Simulation summary

slab model of the monoclinic HfO2 (011) surface (P21/c, free-standing, 8 cation layers), with 1 H2O taken up on each face per 37 Å² cell by r²SCAN+rVV10 (remark: not checked against measurements) => mean cation–anion bond length in cation layer 1 (numbered from the surface, average of the two faces) 2.083 angstrom, mean cation–anion bond length in cation layer 2 (numbered from the surface, average of the two faces) 2.124 angstrom, mean cation–anion bond length in cation layer 3 (numbered from the surface, average of the two faces) 2.122 angstrom, mean cation–anion bond length in cation layer 4 (numbered from the surface, average of the two faces) 2.123 angstrom
slab model of the orthorhombic Pca21 ZrO2 (010) surface (free-standing, 6 cation layers), polar axis c, at +1.5% biaxial strain, bare by r²SCAN+rVV10 (remark: not checked against measurements; it may have no barrier to the lower form; only metastable) => mean cation–anion bond length in cation layer 1 (numbered from the surface, average of the two faces) 2.088 angstrom, mean cation–anion bond length in cation layer 2 (numbered from the surface, average of the two faces) 2.157 angstrom, mean cation–anion bond length in cation layer 3 (numbered from the surface, average of the two faces) 2.164 angstrom
slab model of the monoclinic Hf0.5Zr0.5O2 (101) surface (P21/c, free-standing, 5 cation layers), Hf and Zr in alternate planes, bare by r²SCAN+rVV10 (remark: not checked against measurements) => mean cation–anion bond length in cation layer 1 (numbered from the higher-vacuum-level side) 2.034 angstrom, mean cation–anion bond length in cation layer 2 (numbered from the higher-vacuum-level side) 2.076 angstrom, mean cation–anion bond length in cation layer 3 (numbered from the higher-vacuum-level side) 2.143 angstrom, mean cation–anion bond length in cation layer 4 (numbered from the higher-vacuum-level side) 2.109 angstrom, mean cation–anion bond length in cation layer 5 (numbered from the higher-vacuum-level side) 2.031 angstrom